First-principles data

Task: estimate the DFT-r2SCAN result for hexagonal Rb<sub>4</sub>Nb<sub>4</sub>Mo<sub>3</sub>O<sub>14</sub> [P-6].
Answer: formation energy from the elements -2.42 eV per atom

Task: estimate the r2SCAN+rVV10 result for orthorhombic Ta<sub>4</sub>Nb<sub>3</sub>Te<sub>14</sub> [Ama2].
Answer: formation energy from the elements -0.45 eV per atom

Task: estimate the r2SCAN+rVV10 result for the (001) surface of monoclinic Li<sub>2</sub>HfTe<sub>3</sub> [C2/m].
Answer: valence band maximum below the vacuum level 3.90 eV

Task: estimate the r2SCAN+rVV10 result for monoclinic CsHf<sub>6</sub>O<sub>2</sub>N<sub>7</sub> [C2/m].
Answer: ρ 8.21 g cm⁻³, E<sub>hull</sub> (compound itself excluded from the hull) 53 meV per atom and cohesive energy (E<sub>coh</sub>) 7.15 eV per atom

Q: What does DFT-r2SCAN give for the (121) surface of tetragonal Ni<sub>4</sub>Si [I4/m] (spin-paired calculation)?
A: The specific surface energy is 1.96 J m⁻².

Task: estimate the DFT-HSE06 result for tetragonal Cs<sub>8</sub>(NO<sub>2</sub>)(N<sub>3</sub>)<sub>7</sub> [P4<sub>2</sub>cm].
Answer: calculated E<sub>gap</sub> 4.29 eV

Task: estimate the DFT-PBEsol result for orthorhombic NiThO [Cmcm].
Answer: volume per atom 16.5 Å³ per atom

Task: estimate the DFT-r2SCAN result for the (112) surface of tetragonal Li<sub>2</sub>BeSiC<sub>2</sub> [I-42d] (remark: may be polar).
Answer: specific surface energy 1.71 J m⁻²

Q: What does DFT-r2SCAN give for hexagonal TiFeSb [P6<sub>3</sub>mc]?
A: The shear modulus G is 55 GPa and the Young's modulus is 141 GPa.

Q: What does r2SCAN+rVV10 give for the (511) surface of K8PdI6 [Fm-3m]?
A: The specific surface energy is 0.21 J m⁻².

Task: estimate the r2SCAN+U result for hexagonal RaNiO<sub>3</sub> [P6<sub>3</sub>/mmc].
Answer: area-weighted mean surface energy from the Wulff construction 0.87 J m⁻², Wulff area ratio A<sub>hkl</sub>/A<sub>total</sub> for the dominant form 69 %, flatness of the Wulff construction 1, elongation of the equilibrium crystal habit 2.43, Wulff shape sphericity Ψ 0.85 and formation energy E<sub>f</sub> of 5 nm NPs -1.708 eV per atom

Task: estimate the r2SCAN+rVV10 result for tetragonal MgZrSb [P4/nmm].
Answer: shear modulus G 44 GPa and Young's modulus 110 GPa

Q: What does DFT-r2SCAN give for orthorhombic Cu<sub>4</sub>S<sub>3</sub> [P2<sub>1</sub>2<sub>1</sub>2]?
A: The shear modulus G is 28 GPa and the Young's modulus is 76 GPa.

Q: What does DFT-r2SCAN give for trigonal ScHf<sub>2</sub>Tl<sub>2</sub>N<sub>2</sub> [P-3m1]?
A: The volume per atom is 16.9 Å³ per atom.

Q: What does DFT-r2SCAN give for the (10-14) surface of rhombohedral Sc<sub>2</sub>GeS [R-3m]?
A: The specific surface energy is 0.76 J m⁻².

Task: estimate the r2SCAN+rVV10 result for Sc2InO [Cmcm].
Answer: net spin moment 0.00 μB/atom